Computed values

bare TiN(100) surface versus an amorphous SiO2 surface with 4.1 OH per nm², initial uptake of tricarbonyl(trimethylenemethane)ruthenium after the inhibitor butanethiol (100 Pa; a layer with a one-molecule gap in each cell wherever it stays), precursor at 10 Pa / transition-state theory on r2SCAN+rVV10 (no better than guessing on published processes) (remark: this method missed its lab check on sticking probabilities; first steps on ideal surfaces, not a film's selectivity; one patch of a glass that a learned potential made; the reference surface relaxed to a lower form; the slab has a lower form; this approach missed its lab check on selectivity; uptake on TiN(100) is rough) / log10 of the uptake rate on TiN(100) over that on SiO2 at 150 °C: -25.1